DFT results

According to ωB97M-V//ωB97X-D3(BJ), gaseous Sb(NEtMe)2(OH) (name: bis(ethylmethylamido)(hydroxo)antimony) (remark: the ion is at best metastable) has a proportion of Sb 5p character in the extra electron's orbital in the optimised anion structure of 68 %, a proportion of N 2p character in the extra electron's orbital in the optimised anion structure of 17 %, a proportion of O 2p character in the extra electron's orbital in the optimised anion structure of 8 % and an rms radius of the added electron's orbital at the anion equilibrium geometry of 2.2 Å.